bare W(110), reaction Hf(NMe2)4 → C8H23HfN4* + H* (by C-H scission; Hf(NMe2)4 = tetrakis(dimethylamido)hafnium) at a full inhibitor layer of 1-hexyne (bound by BuCCH → C6H9* + ½ H2; 5.4 per nm²), less one molecule per cell,, 1.48 nm² cell; r2SCAN+rVV10 (remark: not checked against measurements; a product has no bond to the surface, and might desorb); final-state energy with products adsorbed, relative to reactants at infinite separation: 0.13 eV
gaseous GaF3(NCMe), name: (acetonitrile)trifluorogallium; binary-encounter-Bethe (BEB) theory on Hartree-Fock orbitals with an ωB97M-V threshold (remark: not checked against measurements; its ionization threshold is unsure); k_ion (Maxwellian electrons, kBT = 2 eV): 4.2e-17 m³/s; k_ion (Maxwellian electrons, kBT = 3 eV): 6.1e-16 m³/s; k_ion (Maxwellian electrons, kBT = 5 eV): 6.4e-15 m³/s; k_ion (Maxwellian electrons, kBT = 10 eV): 4.8e-14 m³/s
clean Cu(111) vs. hydroxylated m-ZrO2(-111) with 4.5 bridging OH/nm², initial uptake of HfCl4 after the inhibitor (dimethylamino)trimethylsilane (100 Pa; a layer with a one-molecule gap in each cell wherever it stays), p_precursor = 10 Pa; transition-state theory on r2SCAN+rVV10 (no better than guessing on published processes) (remark: this method missed its lab check on sticking probabilities; first steps on ideal surfaces, not a film's selectivity; the limits are for a further step that takes 1 s or no time; this approach missed its lab check on selectivity); lower limit of log_10[R_uptake(Cu(111))/R_uptake(ZrO2)] at 150 °C: -3.0; upper bound on log10 of the uptake-rate ratio, Cu(111) to ZrO2, at 150 °C: 0.0
reaction Ti(CH3CH(CH3)O)3(NH3)* → Ti(CH3CH(CH3)O)3(NH2)* + H* on N/Ti-terminated TiN(100); rev-vdW-DF2; N-H bond length in the transition state (breaking bond): 1.34 angstrom; absolute value of the transition-state imaginary frequency, frozen slab: 1386 cm⁻¹; total net Bader charge of the adsorbed species in the TS geometry: -0.33 e; ZPE(TS) − ZPE(reactant state): -0.13 eV